[PBEsol] trigonal Cd₂SnS₂Te (#164), on the lattice of Pb2SnS2Te: density of states N(E) averaged over approximately EF ± 0.2 eV = 0.154 states/eV per atom
[HSE06] tetragonal Zr₃Pd₄As₄ (#121): theoretical energy gap = 0.8 eV